Computed values

When Mo-site Ni in the (112)[1-10] symmetric tilt GB of MoSi2 (C11b) (solute coverage 1.22 atoms/nm²) is calculated with r2SCAN + Landauer transport (remark: this method missed its lab check on pure metals' clean boundaries; the functionals differ widely on the added resistance; may not be converged; sensitive to the cell, as the crystal has few channels), the excess specific resistance relative to the clean boundary is 2.6 fΩ m², the RA is 17.4 fΩ m², the mean probability of electron backscattering at the interface is 69.4 % and the Landauer conductance per unit area is 0.03978 ×10¹⁵ S/m².